DFT results

* amorphous gallium-zinc oxide (1:2 Ga:Zn), mean spectrum of 8 random O atoms, quenched, defect-free, sample ID 3, 1 eV broadening applied, energy calibrant: measured ZnO peak: r²SCAN with half a core hole (remark: not checked against measurements; a learned potential made the glass) O K-edge XANES peak cross-section (only peak) 1.22 Mb
* amorphous indium-zinc oxide (2:1 In:Zn), O atom (neighbours In at 2.00 Å (which has 4 O), In at 2.08 Å (5 O), In at 2.11 Å (5 O)), quenched, defect-free, sample ID 7, 1 eV broadening applied, energy calibrant: measured ZnO peak: LAK with a full core hole on r²SCAN geometries (remark: not checked against measurements; a learned potential made the glass) O K-edge XANES peak cross-section (only peak) 1.06 Mb
* amorphous In-Ga-Zn oxide (In:Ga:Zn = 3:2:1), O atom (neighbours Ga at 1.80 Å (which has 4 O), In at 2.15 Å (6 O), In at 2.22 Å (6 O); 2.6 Å from the defect) at an O vacancy (charge 0; the missing O was bonded to 1 In, 2 Ga and 1 Zn; nearest metals Ga at 1.8 Å, In at 1.8 Å, Zn at 2.5 Å, Ga at 2.5 Å and Ga at 3.5 Å), 1 eV broadening, energy scale calibrated to ZnO's measured peak: LAK with a full core hole on r²SCAN geometries (remark: not checked against measurements; a learned potential made the glass) σ_peak (O K-edge absorption, 1st of 3 peaks) 1.10 Mb, peak absorption cross section at the oxygen K edge (2nd peak out of 3) 0.92 Mb, σ_abs at the 3rd of 3 O K-edge peaks 0.41 Mb
* amorphous indium-zinc oxide (1:2 In:Zn), O atom (of a hydroxyl; neighbours In at 2.09 Å (which has 5 O), In at 2.17 Å (6 O); H at 0.980 Å; 0.98 Å from the defect) at interstitial H (charge +1; as a hydroxyl; nearest metals Zn at 2.3 Å, In at 2.6 Å, In at 2.8 Å, In at 2.9 Å and Zn at 3.2 Å), 1 eV line broadening, absolute energy scale set by the measured peak of ZnO: r²SCAN with a full core hole (remark: not checked against measurements; a learned potential made the glass) σ_peak (O K-edge absorption, 1st of 2 peaks) 0.97 Mb, peak absorption cross section at the oxygen K edge (2nd peak out of 2) 1.28 Mb
* a-InGaZnO₄ obtained at a quenching rate of 270 K ps⁻¹, O atom (neighbours Ga at 1.82 Å (which has 4 O), Ga at 1.86 Å (4 O), Zn at 1.98 Å (5 O); 3.28 Å from the defect) at an O vacancy (charge 0; the missing O was bonded to 2 In and 2 Zn; nearest metals In at 1.4 Å, Zn at 2.0 Å, Zn at 2.0 Å, Zn at 3.3 Å and Ga at 3.3 Å), 1 eV line broadening, absolute energy scale set by the measured peak of ZnO: LAK with a full core hole on r²SCAN geometries (remark: not checked against measurements; a learned potential made the glass; the structure isn't a minimum in HSE06; includes a lasting rearrangement of the glass) σ_peak (O K-edge absorption, 1st of 2 peaks) 1.15 Mb, peak absorption cross section at the oxygen K edge (2nd peak out of 2) 0.97 Mb
* a-InGaZnO (In:Ga:Zn = 1:3:6), O atom (of a hydroxyl; neighbours Zn at 1.94 Å (which has 4 O), Zn at 1.99 Å (5 O), Zn at 2.07 Å (5 O); H at 0.991 Å; 0.99 Å from the defect) at interstitial H (charge +1; as a hydroxyl; nearest metals Zn at 2.3 Å, Zn at 2.4 Å, Zn at 2.5 Å, Ga at 2.8 Å and Zn at 2.8 Å), 1 eV line broadening, absolute energy scale set by the measured peak of ZnO: LAK with a full core hole on r²SCAN geometries (remark: not checked against measurements; a learned potential made the glass) σ_peak (O K-edge absorption, 1st of 3 peaks) 1.37 Mb, peak absorption cross section at the oxygen K edge (2nd peak out of 3) 1.18 Mb, σ_abs at the 3rd of 3 O K-edge peaks 0.65 Mb
* amorphous indium-gallium oxide (1:5 In:Ga), O atom (neighbours Ga at 1.86 Å (which has 4 O), Ga at 1.89 Å (4 O), Ga at 1.95 Å (5 O)), quenched, defect-free, sample ID 7, 1 eV broadening applied, energy calibrant: measured ZnO peak: r²SCAN with a full core hole (remark: not checked against measurements; a learned potential made the glass) σ_peak (O K-edge absorption, 1st of 3 peaks) 1.46 Mb, peak absorption cross section at the oxygen K edge (2nd peak out of 3) 1.07 Mb, σ_abs at the 3rd of 3 O K-edge peaks 0.40 Mb
* a-InGaZnO (In:Ga:Zn = 2:3:1), O atom (neighbours Ga at 1.80 Å (which has 4 O), Ga at 1.89 Å (4 O), Zn at 2.14 Å (5 O)), quenched, defect-free, sample ID 7, 1 eV broadening applied, energy calibrant: measured ZnO peak: r²SCAN with half a core hole (remark: not checked against measurements; a learned potential made the glass) σ_peak (O K-edge absorption, 1st of 3 peaks) 1.17 Mb, peak absorption cross section at the oxygen K edge (2nd peak out of 3) 1.13 Mb, σ_abs at the 3rd of 3 O K-edge peaks 0.50 Mb
* amorphous indium-zinc oxide (1:1 In:Zn), O atom (neighbours Zn at 1.90 Å (which has 4 O), Zn at 1.98 Å (4 O), Zn at 2.00 Å (4 O), In at 2.13 Å (5 O)), quenched, defect-free, sample ID 7, 1 eV broadening applied, energy calibrant: measured ZnO peak: r²SCAN with a full core hole (remark: not checked against measurements; a learned potential made the glass) σ_peak (O K-edge absorption, 1st of 3 peaks) 0.94 Mb, peak absorption cross section at the oxygen K edge (2nd peak out of 3) 1.05 Mb, σ_abs at the 3rd of 3 O K-edge peaks 0.44 Mb
* a-InGaZnO (In:Ga:Zn = 2:1:2), O atom (of a hydroxyl; neighbours In at 2.07 Å (which has 6 O), In at 2.17 Å (5 O); H at 0.979 Å; 0.98 Å from the defect) at interstitial H (charge +1; as a hydroxyl; nearest metals In at 2.5 Å, In at 2.5 Å, In at 2.7 Å, Zn at 3.0 Å and In at 3.3 Å), 1 eV line broadening, absolute energy scale set by the measured peak of ZnO: r²SCAN with half a core hole (remark: not checked against measurements; a learned potential made the glass) σ_peak (O K-edge absorption, 1st of 3 peaks) 0.81 Mb, peak absorption cross section at the oxygen K edge (2nd peak out of 3) 1.01 Mb, σ_abs at the 3rd of 3 O K-edge peaks 1.43 Mb
* a-InGaZnO (In:Ga:Zn = 2:1:3), O atom (neighbours In at 2.03 Å (which has 6 O), In at 2.08 Å (5 O), In at 2.08 Å (6 O)), quenched, defect-free, sample ID 4, 1 eV broadening applied, energy calibrant: measured ZnO peak: r²SCAN with half a core hole (remark: not checked against measurements; a learned potential made the glass) σ_peak (O K-edge absorption, 1st of 2 peaks) 1.16 Mb, peak absorption cross section at the oxygen K edge (2nd peak out of 2) 1.05 Mb
* amorphous indium-zinc oxide (1:3 In:Zn), O atom (neighbours Zn at 1.92 Å (which has 4 O), Zn at 1.94 Å (4 O), Zn at 1.96 Å (4 O), Zn at 2.25 Å (5 O)), quench 5, defect-free, rearranged to lower energy, 1 eV broadening, energies calibrated to expt. ZnO peak: LAK with a full core hole on r²SCAN geometries (remark: not checked against measurements; a learned potential made the glass) σ_peak (O K-edge absorption, 1st of 3 peaks) 1.01 Mb, peak absorption cross section at the oxygen K edge (2nd peak out of 3) 0.54 Mb, σ_abs at the 3rd of 3 O K-edge peaks 0.44 Mb
* amorphous indium-gallium oxide (1:2 In:Ga), O atom (neighbours Ga at 1.89 Å (which has 5 O), Ga at 1.91 Å (5 O), In at 2.20 Å (6 O)), quenched, defect-free, sample ID 3, 1 eV broadening applied, energy calibrant: measured ZnO peak: r²SCAN with a full core hole (remark: not checked against measurements; a learned potential made the glass) σ_peak (O K-edge absorption, 1st of 4 peaks) 1.28 Mb, peak absorption cross section at the oxygen K edge (2nd peak out of 4) 0.87 Mb, σ_abs at the 3rd of 4 O K-edge peaks 0.73 Mb, oxygen K-edge X-ray absorption cross section at peak 4 of 4 0.50 Mb
* amorphous gallium-zinc oxide (1:5 Ga:Zn), O atom (neighbours Zn at 1.92 Å (which has 3 O), Zn at 1.95 Å (4 O), Zn at 2.01 Å (4 O), Zn at 2.20 Å (4 O)), quenched, defect-free, sample ID 2, 1 eV broadening applied, energy calibrant: measured ZnO peak: LAK with a full core hole on r²SCAN geometries (remark: not checked against measurements; a learned potential made the glass) σ_peak (O K-edge absorption, 1st of 3 peaks) 1.09 Mb, peak absorption cross section at the oxygen K edge (2nd peak out of 3) 0.93 Mb, σ_abs at the 3rd of 3 O K-edge peaks 0.46 Mb
* a-InGaZnO (In:Ga:Zn = 2:1:1), O atom (neighbours Ga at 1.83 Å (which has 4 O), Ga at 1.95 Å (5 O), In at 2.16 Å (6 O)), quenched, defect-free, sample ID 8, 1 eV broadening applied, energy calibrant: measured ZnO peak: r²SCAN with a full core hole (remark: not checked against measurements; a learned potential made the glass) σ_peak (O K-edge absorption, 1st of 4 peaks) 0.84 Mb, peak absorption cross section at the oxygen K edge (2nd peak out of 4) 0.67 Mb, σ_abs at the 3rd of 4 O K-edge peaks 0.95 Mb, oxygen K-edge X-ray absorption cross section at peak 4 of 4 0.35 Mb
* a-InGaZnO (In:Ga:Zn = 1:4:1), O atom (neighbours Ga at 1.82 Å (which has 3 O), Ga at 1.84 Å (4 O); 2.78 Å from the defect) at an O vacancy (charge 0; the missing O was bonded to 1 In and 2 Ga; nearest metals Ga at 1.6 Å, Ga at 1.7 Å, In at 2.0 Å, Ga at 3.0 Å and Ga at 3.3 Å), 1 eV line broadening, absolute energy scale set by the measured peak of ZnO: r²SCAN with half a core hole (remark: not checked against measurements; a learned potential made the glass) σ_peak (O K-edge absorption, 1st of 4 peaks) 0.64 Mb, peak absorption cross section at the oxygen K edge (2nd peak out of 4) 1.28 Mb, σ_abs at the 3rd of 4 O K-edge peaks 0.68 Mb, oxygen K-edge X-ray absorption cross section at peak 4 of 4 0.44 Mb
* amorphous gallium-zinc oxide (2:1 Ga:Zn), O atom (neighbours Ga at 1.87 Å (which has 5 O), Ga at 1.92 Å (3 O), Zn at 1.93 Å (4 O); 3.07 Å from the defect) at an O vacancy (charge 0; the missing O was bonded to 3 Ga; nearest metals Ga at 1.6 Å, Ga at 1.7 Å, Ga at 2.4 Å, Ga at 2.8 Å and Zn at 3.1 Å), 1 eV line broadening, absolute energy scale set by the measured peak of ZnO: r²SCAN with half a core hole (remark: not checked against measurements; a learned potential made the glass; includes a lasting rearrangement of the glass) σ_peak (O K-edge absorption, 1st of 2 peaks) 1.35 Mb, peak absorption cross section at the oxygen K edge (2nd peak out of 2) 0.78 Mb
* a-InGaZnO (In:Ga:Zn = 1:2:1), O atom (neighbours Ga at 1.87 Å (which has 4 O), Zn at 2.08 Å (4 O), In at 2.18 Å (6 O), In at 2.40 Å (6 O); 2.6 Å from the defect) at an O vacancy (charge +2; the missing O was bonded to 1 In and 2 Ga; nearest metals In at 2.4 Å, Ga at 2.4 Å, Zn at 2.7 Å, Zn at 2.8 Å and Zn at 3.0 Å), 1 eV line broadening, absolute energy scale set by the measured peak of ZnO: r²SCAN with half a core hole (remark: not checked against measurements; a learned potential made the glass) σ_peak (O K-edge absorption, 1st of 3 peaks) 1.25 Mb, peak absorption cross section at the oxygen K edge (2nd peak out of 3) 1.06 Mb, σ_abs at the 3rd of 3 O K-edge peaks 0.94 Mb
* amorphous Ga2O3, O atom (neighbours Ga at 1.81 Å (which has 4 O), Ga at 1.85 Å (5 O), Ga at 1.96 Å (3 O); 2.5 Å from the defect) at an O vacancy (charge 0; the missing O was bonded to 2 Ga; nearest metals Ga at 1.4 Å, Ga at 1.6 Å, Ga at 2.7 Å, Ga at 3.6 Å and Ga at 3.6 Å), 1 eV broadening, energy scale calibrated to ZnO's measured peak: r²SCAN with half a core hole (remark: not checked against measurements; a learned potential made the glass) σ_peak (O K-edge absorption, 1st of 3 peaks) 1.13 Mb, peak absorption cross section at the oxygen K edge (2nd peak out of 3) 0.83 Mb, σ_abs at the 3rd of 3 O K-edge peaks 0.70 Mb